First-principles data

Compound; Case; Method; Remark; Result
bare Pt(111); "reaction MoO2Cl2 → MoO2Cl* + Cl* at a full inhibitor layer of aniline (bound by aniline → aniline*; 1.8 per nm²), less one molecule per cell,, 1.67 nm² cell"; r²SCAN+rVV10; not checked against measurements; "ETS relative to the separated reactants -1.90 eV; activation barrier relative to the adsorbed state 0.18 eV; inhibitor-induced shift in transition-state energy (inhibited minus uninhibited surface, each at its best site) -0.31 eV; energy of the adsorbed products relative to the separated reactants -2.29 eV"
bare TiN(100); "reaction WCl5 → WCl4* + Cl* at a full inhibitor layer of bis(dimethylamino)dimethylsilane (bound by SiMe2(NMe2)2 → SiC4H12N* + C2H6N*; 1.1 per nm²), less one molecule per cell,, 1.78 nm² cell"; r²SCAN+rVV10; "not checked against measurements; its electronic state is in doubt"; "ETS relative to the separated reactants -5.16 eV; activation barrier relative to the adsorbed state 0.93 eV; inhibitor-induced shift in transition-state energy (inhibited minus uninhibited surface, each at its best site) -0.27 eV; energy of the adsorbed products relative to the separated reactants -6.11 eV"
Cu2O(100) with bridging OH at an areal density of 5.6/nm², standing in for copper's native oxide; "reaction [C4H12NSi]* + Ru(tmm)(CO)3 → [C4H12NSi]Ru(tmm)(CO)2* + CO (Ru(tmm)(CO)3 = tricarbonyl(trimethylenemethane)ruthenium) at a full inhibitor layer of bis(dimethylamino)dimethylsilane (bound by SiMe2(NMe2)2 + H* → SiC4H12N* + C2H7N; 1.4 per nm²), 1.43 nm² surface unit cell"; rev-vdW-DF2//r²SCAN+rVV10; "not checked against measurements; an unconfirmed saddle"; "ETS relative to the separated reactants 1.56 eV; activation barrier relative to the adsorbed state 2.06 eV"
a-SiO2 (4.1 OH/nm²); "reaction O-H* + MoCp2H2 → O-MoH(C5H5)2* + H2 (MoCp2H2 = bis(cyclopentadienyl)dihydridomolybdenum) at a full inhibitor layer of bis(dimethylamino)dimethylsilane (bound by SiMe2(NMe2)2 + H* → SiC4H12N* + C2H7N; 2.1 per nm²), less one molecule per cell,, 1.45 nm² surface unit cell"; HSE06-D3(BJ)//r²SCAN+rVV10; "not checked against measurements; a spectator ligand has slipped on or left its metal; includes a rearrangement of the surface; one patch of a glass that a learned potential made; the reference layer relaxed to a lower form; the slab has a lower form"; "ETS relative to the separated reactants 1.90 eV; activation barrier relative to the adsorbed state 2.78 eV; inhibitor-induced shift in transition-state energy (inhibited minus uninhibited surface, each at its best site) 1.65 eV"
a-SrTiO3; reaction Ti-O + H2O → Ti-OH + H-O of one molecule with one Ti-O bond, at one 1.8 Å bond chosen for a low-energy saddle point, where the Ti under attack has 5 O neighbours and the leaving O has 1 Ti and 3 Sr, its other bonds lying at 100°, 100° and 106° to this one; r²SCAN+rVV10; "barely checked against measurements; a learned potential made the glass; other bonds change too; probably about 0.2 eV too low, to judge by coupled cluster on molecules; the search is unsure in glasses with a metal; the attacked bond doesn't fully break; a higher saddle may lie on the way"; energy of the activated complex relative to the free gas and the bare glass -0.64 eV
amorphous Si3N4 with 4.3 NH2 and 4.3 NH per nm²; "reaction [C4H7O2]* + HfCl4 → Cl* + [C4H7O2]HfCl3 at a full inhibitor layer of butanoic acid (bound by nPrCOOH + NH2* → C4H7O2* + NH3; 4.3 per nm²), 1.16 nm² cell"; rev-vdW-DF2//r²SCAN+rVV10; "not checked against measurements; a higher saddle may lie on the way; an unconfirmed saddle; its edge-sharing tetrahedra may be unusually reactive; one patch of a glass that a learned potential made; the slab has a lower form"; "ETS relative to the separated reactants 1.94 eV; activation barrier relative to the adsorbed state 2.82 eV"
amorphous Al2O3 with 7.2 OH per nm²; "reaction O-H* + AlMe2(OiPr) → O-AlMe2* + iPrOH (AlMe2(OiPr) = isopropoxodimethylaluminium) at a full inhibitor layer of bis(dimethylamino)dimethylsilane (bound by SiMe2(NMe2)2 + H* → SiC4H12N* + C2H7N; 1.8 per nm²), less one molecule per cell,, 1.11 nm² cell"; rev-vdW-DF2//r²SCAN+rVV10; "not checked against measurements; one patch of a glass that a learned potential made; the slab has a lower form"; "ETS relative to the separated reactants -1.45 eV; activation barrier relative to the adsorbed state 0.75 eV; inhibitor-induced shift in transition-state energy (inhibited minus uninhibited surface, each at its best site) 0.71 eV; energy of the adsorbed products relative to the separated reactants -1.86 eV; energy of the separated products relative to the separated reactants -0.94 eV"
porous methylated silica glass (SiCOH) containing two CH3 groups per three Si (modeled by Si27C18O45H54); reaction Si-O + H2 → Si-H + H-O of one molecule with one Si-O bond, lowest value found among bonds of this type; r²SCAN on r²SCAN+rVV10 geometries; "barely checked against measurements; the glass is a bond-switching model; probably about 0.2 eV too low, to judge by coupled cluster on molecules"; energy of the activated complex relative to the free gas and the bare glass 2.57 eV
clean W(110) surface; "reaction MoF6 → MoF5* + F* at a full inhibitor layer of acetylacetone (enol) (bound by Hacac → C5H7O2* + ½ H2; 2.7 per nm²), 1.48 nm² surface unit cell"; rev-vdW-DF2//r²SCAN+rVV10; "not checked against measurements; the inhibitors move aside, over an unknown barrier; the top may be a constrained point on the way into the layer"; "ETS relative to the separated reactants -0.26 eV; inhibitor-induced shift in transition-state energy (inhibited minus uninhibited surface, each at its best site) 2.35 eV"
a-HfO2 (6.7 OH/nm²); "reaction O-H* + HfCp(NMe2)3 → O-Hf(C5H5)(NMe2)2* + HNMe2 (HfCp(NMe2)3 = (cyclopentadienyl)tris(dimethylamido)hafnium) at a full inhibitor layer of bis(dimethylamino)dimethylsilane (bound by SiMe2(NMe2)2 + H* → SiC4H12N* + C2H7N; 1.7 per nm²), less one molecule per cell,, 1.19 nm² surface unit cell"; r²SCAN+rVV10; "not checked against measurements; from a constrained structure, not a true saddle; one patch of a glass that a learned potential made"; "ETS relative to the separated reactants -0.91 eV; activation barrier relative to the adsorbed state 0.52 eV; inhibitor-induced shift in transition-state energy (inhibited minus uninhibited surface, each at its best site) 0.82 eV"
SiOₓ (amorphous, x = 1.5, cell formula Si44O66); reaction Si-Si + NH3 → Si-NH2 + H-Si of one molecule with one Si-Si bond, at one 2.34 Å bond picked as typical, with the attacked Si bonded to 2 O and 2 Si, and the leaving Si to 4 Si at angles of 96°, 97° and 104° to the bond; r²SCAN+rVV10; "barely checked against measurements; the glass is a bond-switching model; probably about 0.2 eV too low, to judge by coupled cluster on molecules; the highest of 2 saddles"; energy of the activated complex relative to the free gas and the bare glass 2.53 eV
clean Cu(111) surface; "reaction Ru(tmm)(CO)3 → Ru(tmm)(CO)2* + CO* (Ru(tmm)(CO)3 = tricarbonyl(trimethylenemethane)ruthenium) at a full inhibitor layer of iodoethane (bound by EtI → C2H5* + I*; 2.7 per nm²), less one molecule per cell,, 1.48 nm² surface unit cell"; r²SCAN+rVV10; "not checked against measurements; the inhibitors move aside, over an unknown barrier"; "ETS relative to the separated reactants -0.58 eV; activation barrier relative to the adsorbed state 0.20 eV; inhibitor-induced shift in transition-state energy (inhibited minus uninhibited surface, each at its best site) 0.17 eV; energy of the adsorbed products relative to the separated reactants -1.07 eV"
bare Ru(0001); "reaction Hf(OtBu)4 → Hf(OtBu)3* + OtBu* (Hf(OtBu)4 = tetrakis(tert-butoxo)hafnium) at a full inhibitor layer of pyridine (bound by pyridine → pyridine*; 2.5 per nm²), less one molecule per cell,, 1.57 nm² cell"; rev-vdW-DF2//r²SCAN+rVV10; "not checked against measurements; from a constrained structure, not a true saddle"; "ETS relative to the separated reactants 0.17 eV; activation barrier relative to the adsorbed state 0.89 eV; inhibitor-induced shift in transition-state energy (inhibited minus uninhibited surface, each at its best site) 1.83 eV"
a-TiO2 (4.1 OH/nm²); "reaction [C4H9S]* + Ru(EtCp)2 → EtCp* + [C4H9S]Ru(EtCp) (Ru(EtCp)2 = bis(ethylcyclopentadienyl)ruthenium) at a full inhibitor layer of butanethiol (bound by BuSH + OH* → C4H9S* + H2O; 2.7 per nm²), less one molecule per cell,, 1.46 nm² surface unit cell"; HSE06-D3(BJ)//r²SCAN+rVV10; "not checked against measurements; a higher saddle may lie on the way; from a constrained structure, not a true saddle; one patch of a glass that a learned potential made; the constraint may raise the top; the products lie above the transition state"; ETS relative to the separated reactants 1.35 eV
hydroxylated m-ZrO2(-111) with 4.5 bridging OH/nm²; "reaction O-H* + MoCl5 → O-MoCl4* + HCl at a full inhibitor layer of bis(dimethylamino)dimethylsilane (bound by SiMe2(NMe2)2 + H* → SiC4H12N* + C2H7N; 2.3 per nm²), 1.33 nm² surface unit cell"; HSE06-D3(BJ)//r²SCAN+rVV10; "not checked against measurements; a structure isn't fully relaxed; from a constrained structure, not a true saddle; the reference layer relaxed to a lower form"; "ETS relative to the separated reactants 2.73 eV; activation barrier relative to the adsorbed state 3.26 eV; inhibitor-induced shift in transition-state energy (inhibited minus uninhibited surface, each at its best site) 5.17 eV"
bare Mo(110); "reaction MoO2Cl2 → MoO2Cl* + Cl* at a full inhibitor layer of pyrrole (bound by pyrrole → C4H4N* + ½ H2; 4.6 per nm²), less one molecule per cell,, 1.54 nm² cell"; optB88-vdW//r²SCAN+rVV10; "not checked against measurements; from a constrained structure, not a true saddle; the inhibitors move aside, over an unknown barrier"; "ETS relative to the separated reactants -2.03 eV; activation barrier relative to the adsorbed state 1.98 eV"